Computed values

Task: estimate the r2SCAN+U, with Eu²⁺ and U = 5 eV result for monoclinic Eu2H2(BH4)Cl in Cm.
Answer: energy position of the first unoccupied 4f state from r²SCAN+U 11.7 eV and position of the highest occupied 4f level (r2SCAN+U) 1.3 eV

Q: What does r2SCAN+U, with Eu²⁺ and U = 5 eV give for tetragonal Eu2BrClF2 in P4/nmm?
A: The energy position of the first unoccupied 4f state from r²SCAN+U is 12.5 eV and the position of the highest occupied 4f level (r2SCAN+U) is 1.9 eV.

Q: What does r2SCAN+U, with Eu²⁺ and U = 5 eV give for tetragonal Eu2Pd3AuGa4 in P-4m2?
A: The energy position of the first unoccupied 4f state from r²SCAN+U is 8.9 eV and the position of the highest occupied 4f level (r2SCAN+U) is -1.7 eV.

Task: estimate the r2SCAN+U, with Eu²⁺ and U = 5 eV result for tetragonal Eu2IF3 in P4/nmm.
Answer: energy position of the first unoccupied 4f state from r²SCAN+U 11.7 eV and position of the highest occupied 4f level (r2SCAN+U) 1.3 eV

Task: estimate the r2SCAN+U, with Eu²⁺ and U = 5 eV result for trigonal Eu3(PO4)2 (europium(II) orthophosphate) in P-3m1.
Answer: energy position of the first unoccupied 4f state from r²SCAN+U 12.9 eV and position of the highest occupied 4f level (r2SCAN+U) 2.4 eV

Q: What does r2SCAN+U, with Eu²⁺ and U = 5 eV give for trigonal LiEuGaF6 in P312?
A: The energy position of the first unoccupied 4f state from r²SCAN+U is 15.4 eV and the position of the highest occupied 4f level (r2SCAN+U) is 4.7 eV.

Q: What does r2SCAN+U, with Eu²⁺ and U = 5 eV give for Eu3As2O6 in R-3m?
A: The energy position of the first unoccupied 4f state from r²SCAN+U is 11.8 eV and the position of the highest occupied 4f level (r2SCAN+U) is 1.8 eV.

Q: What does r2SCAN+U, with Eu²⁺ and U = 5 eV give for cubic EuBr2 (europous bromide) in Fm-3m?
A: The energy position of the first unoccupied 4f state from r²SCAN+U is 11.1 eV and the position of the highest occupied 4f level (r2SCAN+U) is 0.7 eV.